Calculated properties

UCuP$_2$ (space group I4/mmm) | PBEsol+SOC (remark: doubtful) | density of states within about 0.2 eV of the Fermi level 1.366 states/eV per atom | largest spin moment on one atom 1.060 μB | largest orbital moment on one atom, in size 1.223 μB
thiourea (thiocarbamide) phase VI, at 1 GPa | r2SCAN+D3(BJ) | volume 10 Å³ per atom
HfMn$_2$Ni$_9$ (space group P4/mmm), +1.5% uniaxial strain along [100], other dimensions held | PET-OMat-S (machine-learned potential) | energy relative to the unstrained cell 1.934 meV/atom | uniaxial stress, positive in tension 3.485 GPa
HfH$_2$Se$_2$ (space group C2/m) | r2SCAN+D3(BJ) | shear modulus (Hill average) 12.79 GPa | Young's modulus (Hill average) 30.72 GPa | Poisson's ratio (Hill average) 0.201
TiSn$_3$S$_4$Se$_4$ (space group Pm), -3% uniaxial strain along [010] | r2SCAN+rVV10 | volume 24 Å³ per atom
GeTiO$_3$ (space group Pm$\bar{3}$m) | rev-vdW-DF2+U | median energy of the optical transitions 4.680 eV | Poisson's ratio (Hill average) 0.293 | longitudinal speed of sound in a polycrystal 7.944 km/s | transverse speed of sound in a polycrystal 4.298 km/s | elastic Debye temperature 626.0 K
TaMnSe$_5$ (space group P2$_1$/m), +1.5% uniaxial strain along [010], other dimensions held | r2SCAN+rVV10 (remark: not the ground state) | net moment 0.6 μB per atom
CsRbBa$_2$P$_2$ (space group P$\bar{4}$m2) | MS-B86bl | energy of formation -0.6 eV per atom